Simulation summary

RuNb5 in No. 123, uniaxial [100] strain of +1.6% by DFT-r2SCAN → lattice parameter c 9.802 Å, ρ 9.057 g/cm3, average nearest-neighbour interatomic distance 2.809 Å, smallest first-neighbour distance of niobium 2.781 Å, longest Nb–X distance (X = first-shell neighbor) 3.338 Å, ⟨ε⊥⟩ -0.551 %